Simulation summary

## amorphous Al53Hf47 oxynitride with 42% N
r2SCAN+rVV10 results
remark: a learned potential made the glass
average Born effective charge of Al: 2.84 e
average Born effective charge of Hf: 4.66 e
average Born effective charge of N: -2.86 e
average Born effective charge of O: -2.38 e

## a-Hf0.76Sc0.14Ta0.1O1.98
r2SCAN+rVV10 results
remark: a learned potential made the glass
average Born effective charge of Hf: 5.05 e
average Born effective charge of O: -2.51 e
average Born effective charge of Sc: 3.92 e
average Born effective charge of Ta: 5.82 e

## a-Ge0.23Te0.4Se0.37
r2SCAN+rVV10 results
remark: a learned potential made the glass
average Born effective charge of Ge: 2.38 e
average Born effective charge of Se: -1.42 e
average Born effective charge of Te: -0.05 e

## a-ZrLaOxNy (Zr:La = 54:46, O:N = 89:11)
r2SCAN+rVV10 results
remark: a learned potential made the glass
average Born effective charge of La: 4.24 e
average Born effective charge of N: -3.24 e
average Born effective charge of O: -2.66 e
average Born effective charge of Zr: 4.85 e

## a-Ta0.71Si0.24Ga0.05O2.33
r2SCAN+rVV10 results
remark: a learned potential made the glass
average Born effective charge of Ga: 3.20 e
average Born effective charge of O: -2.24 e
average Born effective charge of Si: 3.97 e
average Born effective charge of Ta: 5.77 e

## a-Al0.76Zr0.24O1.62
r2SCAN+rVV10 results
remark: a learned potential made the glass
average Born effective charge of Al: 2.86 e
average Born effective charge of O: -2.04 e
average Born effective charge of Zr: 4.68 e

## a-Ge0.26Te0.4Se0.34
r2SCAN+rVV10 results
remark: a learned potential made the glass
average Born effective charge of Ge: 2.35 e
average Born effective charge of Se: -1.47 e
average Born effective charge of Te: -0.31 e

## amorphous Ta57Zr43 oxide
r2SCAN+rVV10 results
remark: a learned potential made the glass
average Born effective charge of O: -2.54 e
average Born effective charge of Ta: 6.07 e
average Born effective charge of Zr: 5.45 e

## a-Ta0.75Ti0.25O2.375
r2SCAN+rVV10 results
remark: a learned potential made the glass
average Born effective charge of O: -2.58 e
average Born effective charge of Ta: 6.36 e
average Born effective charge of Ti: 5.29 e

## amorphous Ge30Se70
r2SCAN+rVV10 results
remark: a learned potential made the glass
average Born effective charge of Ge: 2.36 e
average Born effective charge of Se: -1.01 e

## a-SiOxNy (O:N = 75:25)
r2SCAN+rVV10 results
remark: a learned potential made the glass; the cells have voids
average Born effective charge of N: -2.01 e
average Born effective charge of O: -1.70 e
average Born effective charge of Si: 3.15 e

## a-SiMgOxNy (Si:Mg = 90:10, O:N = 84:16)
r2SCAN+rVV10 results
remark: a learned potential made the glass
average Born effective charge of Mg: 2.03 e
average Born effective charge of N: -2.01 e
average Born effective charge of O: -1.71 e
average Born effective charge of Si: 3.21 e

## a-Al0.68Y0.32O1.5
r2SCAN+rVV10 results
remark: a learned potential made the glass
average Born effective charge of Al: 2.71 e
average Born effective charge of O: -2.01 e
average Born effective charge of Y: 3.63 e

## amorphous Al51Y28Si21 oxide
r2SCAN+rVV10 results
remark: a learned potential made the glass
average Born effective charge of Al: 2.75 e
average Born effective charge of O: -1.92 e
average Born effective charge of Si: 3.17 e
average Born effective charge of Y: 3.64 e

## a-Si0.84Sr0.16O1.84
r2SCAN+rVV10 results
remark: a learned potential made the glass
average Born effective charge of O: -1.66 e
average Born effective charge of Si: 3.18 e
average Born effective charge of Sr: 2.38 e

## a-Zn0.58Ge0.22In0.14Sn0.06O1.35
r2SCAN+rVV10 results
remark: a learned potential made the glass
average Born effective charge of Ge: 3.39 e
average Born effective charge of In: 3.22 e
average Born effective charge of O: -1.98 e
average Born effective charge of Sn: 3.89 e
average Born effective charge of Zn: 2.15 e